Simulation summary

At the r2SCAN meta-GGA level, Mg2C3 (Pnnm) shows a volume per atom of 12.5 Å3/atom.
At the r2SCAN meta-GGA level, In4NAs3 (Pmm2) shows a ΔEf of -0.21 eV per atom.
According to HSE06 hybrid DFT, BiIn2Au2Sb (P-4m2) (+1% biaxial strain in the (001) plane) has a lowest zone-center optical phonon frequency (negative if imaginary) of 41.54 cm⁻¹.
At the r2SCAN meta-GGA level, SnGeSi2O8 (Cmmm) shows a ΔEf of -2.30 eV per atom.